Q: What does r²SCAN give for the calcium sulfide CaS2 [Pa-3, No. 205]?
A: The magnetization M is 0.00 μ_B/atom.

Task: estimate the r²SCAN result for Th2Tc3Fe intermetallic [C2/m, No. 12].
Answer: magnetization M 0.00 μ_B/atom

Q: What does r2SCAN+rVV10 give for Zn2SnSb2Te [R3m, No. 160]?
A: The magnetization M is 0.00 μ_B/atom.

Q: What does r²SCAN give for LiTaO2 [R3m]?
A: The magnetization M is 0.00 μ_B/atom.

Q: What does r²SCAN give for the titanium iridium oxide TiIr2O6 [Cmmm, No. 65] (remark: the magnetic order is undecided)?
A: The magnetization M is 0.05 μ_B/atom.

Q: What does r²SCAN give for the calcium iron scandium nitride CaFe2ScN3 [Pmmm, No. 47]?
A: The magnetization M is 0.00 μ_B/atom.

Q: What does r2SCAN+rVV10 give for Zn3Sb2P4 [R-3m, No. 166]?
A: The magnetization M is 0.00 μ_B/atom.

Q: What does r²SCAN give for V4MnFe2 [Cmmm]?
A: The magnetization M is 0.21 μ_B/atom.

Q: What does r²SCAN give for Ba5C2F2 [R-3m, No. 166]?
A: The magnetization M is 0.00 μ_B/atom.

Q: What does r2SCAN+U give for MoSbO4 [Pna21, No. 33] (remark: the magnetic order is undecided)?
A: The magnetization M is 0.17 μ_B/atom.

Q: What does r²SCAN give for LiMgTi3VN6 [C2]?
A: The magnetization M is 0.00 μ_B/atom.

Task: estimate the r²SCAN result for Sc(AsF6)F2 [P212121, No. 19].
Answer: magnetization M 0.00 μ_B/atom

Q: What does r²SCAN give for MoCoPt2 intermetallic [P-1, No. 2] (remark: the magnetic order is undecided)?
A: The magnetization M is 0.45 μ_B/atom.

Q: What does r2SCAN+U give for Cr2TeO6 [P42/mnm, No. 136]?
A: The magnetization M is 0.00 μ_B/atom.

Task: estimate the r2SCAN+rVV10 result for Cu2MgSiTe3S [Cm, No. 8].
Answer: magnetization M 0.00 μ_B/atom

Task: estimate the r2SCAN+rVV10 result for Mg3O2Se [P63/mcm, No. 193].
Answer: magnetization M 0.00 μ_B/atom